{"formula": "amorphous SiO2 surface bearing 4.1 OH per square nanometer", "case": "etch step (*O)SiF3 + H2O(g) + H2O(g) → *OH + H2O(g) + SiF3(OH)(g) (H2O breaking the last Si-O back bond, with a second H2O as the proton's relay; once the site has reacted with 2 HF), at the Si that starts bonded to F at 1.56, F at 1.57, F at 1.57 and O at 1.60 Å, whose 1.60 Å bond breaks, 1.45 nm² cell", "xc": "r²SCAN+rVV10", "remark": "not checked against measurements; one patch of a glass that a learned potential made; one site of one small amorphous model; the surface is metastable, as it has a lower form", "co-adsorption energy of both molecules before reaction (negative if bound) [eV]": -1.34, "reaction energy (from the separated reactants to the separated products) [eV]": 0.15, "reaction energy (from the separated reactants to the adsorbed products, before desorption) [eV]": -0.89, "desorption energy of both gaseous products [eV]": 1.04}